Computed values

Compound, Space group, Case, Method, Remark, Result
4H-silicon carbide, -, "Ga–F complex (Ga(Si)–F(i)), 4H polytype, charge -1, spin 1/2, on the hexagonal site of Si, about C1 symmetry, nucleus: C with 3 Si at 1.85 to 1.87 Å and 1 Ga at 1.93 Å, 3.45 Å from the atom with the most spin", hybrid DFT (HSE06), this charge is never the stable one, A_iso(¹³C) 10.4 MHz; dipolar ¹³C hyperfine coupling constant T (A∥ = a_iso + 2T) 4.99 MHz; site spin magnetisation (Voronoi-cell integration) 0.045 electrons; atomic s spin population ρ_s (PAW sphere) 0.002 electrons; p-projected spin magnetization within the atom's PAW sphere 0.026 electrons
C, Fd-3m, "Mg on C's site next to Si on C's site, charge -1, spin 1/2, about Cs symmetry, nucleus: C with 2 C at 1.44 to 1.45 Å, 1 Mg at 1.80 Å and 1 Si at 1.94 Å, with the most spin", DD-PBE0 on HSE06 geometries, -, A_iso(¹³C) 104 MHz; dipolar ¹³C hyperfine coupling constant T (A∥ = a_iso + 2T) 52.3 MHz; site spin magnetisation (Voronoi-cell integration) 0.431 electrons